First-principles data

compound	symmetry	system	functional	remark	electron effective mass [m_e]
silver tantalate	R-3c, no. 167	-	GGA-PBEsol	-	0.46
KLaSn2O6	P4/mmm, no. 123	under biaxial strain of +2% in the (110) plane	PBEsol+SOC	-	0.19
ordered SnS1.5Se0.5	Imm2, no. 44	+1.2% axial strain in the [100] direction	r²SCAN	-	0.40
rocksalt barium monoselenide	-	+2.4% axial strain in the [111] direction	GGA-PBEsol	-	0.40
Ba2LaNbO6	C2/m, no. 12	under biaxial strain of -1.6% in the (010) plane	r²SCAN	-	0.81
Ga2CS	R3m, no. 160	+2% axial strain in the [0001] direction	GGA-PBE	-	0.34
Mg4HfSnO8	C2/m, no. 12	-	GGA-PBEsol	-	0.36
monoclinic soda ash	-	under biaxial strain of +1.5% in the (001) plane	LDA	-	0.62
Na2HgO2	I4/mmm, no. 139	(001)-plane biaxial strain: +2.4%, cell clamped out of plane	LDA	-	0.63
ordered AgTa0.5Nb0.5O3	R3, no. 146	pressurized to 6 GPa	GGA-PBEsol	-	0.45
ordered SrHf0.5Ti0.5O3	P4/mmm, no. 123	pressurized to 12 GPa	LDA	-	0.54
Ca2AuN	Fm-3m, no. 225	pressurized to 2.5 GPa	r²SCAN	-	0.16
LaBiIn2O6	R32, no. 155	-	PBE+D4	-	0.65
ordered Cd0.5Zn0.5SnO3	R3, no. 146	+3.6% shear, axes [0001] and [11-20]	GGA-PBE	-	0.16
YNbO4	P21/c	-1.5% biaxial strain in the (100) plane, other dimensions held	GGA-PBEsol	doubtful	0.64
Sc2GeHfO7	Cm, no. 8	(001)-plane biaxial strain: +2%, cell clamped out of plane	r²SCAN	-	1.79